crystal  space group  method  volume-specific absorption cross-section σ_abs/V of a small sphere in H₂O (400–700 nm) [μm²/μm³]  volume-specific absorption cross-section σ_abs/V of a small sphere in H₂O (700–1350 nm) [μm²/μm³]
lanthanum nickel gallium antimonide LaNi₂GaSb  P4/nmm  DFT (r2SCAN)  20  7.8